DFT results

Task: estimate the GGA-PBEsol result for Sb3AlP4 (P-4m2, #115) (fixed In3AlP4 cell).
Answer: mean distance to the nearest neighbour 2.464 Å and mean distance from the Sb site to its 4 nearest neighbours 2.580 Å